Sn$_{2}$CaSe$_{3}$ in Immm, orthorhombic was studied in r2SCAN, where its E$_{f}$ equals -1.02 eV per atom. tetradymite Bi$_{2}$Te$_{2}$S (sheared by +1.2% between the [11$\bar{2}$0] and [0001] axes) was studied in rev-vdW-DF2 (remark: without LO-TO splitting), where its top zone-centre optical mode equals 191 cm-1. Within PBEsol+DMFT, Sn$_{2}$TiSe$_{6}$ in C2/m, monoclinic is found to have a maximum dynamically screened moment of a d shell in the paramagnetic state of 0.052 Bohr magnetons and a max. d-shell μ$_{inst}$ of 1.427 Bohr magnetons. HfTiTe4 in P2/m (at 1.5 GPa) was studied in optB88-vdW (remark: without LO-TO splitting), where its top zone-centre optical mode equals 238 cm-1. PtSn$_{2}$S$_{4}$Se$_{2}$ in C2/m, monoclinic (+1% (100) biaxial strain) was studied in HSE06+D3(BJ), where its theoretical direct gap E$_{g}$,dir equals 1.853 eV. Mg3Y2La in P4/mmm (on the lattice of Mg3Y2Sc) was studied in r2SCAN, where its lowest zone-center optical phonon frequency (negative if imaginary) equals 83.03 cm-1. Cd$_{3}$BeMg$_{2}$Te$_{6}$ in P3m1, trigonal was studied in PBEsol, where its conduction-band effective mass equals 0.11 m₀. Within r2SCAN, Ac$_{2}$Cs$_{2}$SeS$_{3}$ in Pm, monoclinic (ε_[100] = +0.8%, uniaxial) is found to have a strain energy per atom of 0.377 meV/atom and an axial stress under uniaxial loading (tensile positive) of 0.419 GPa.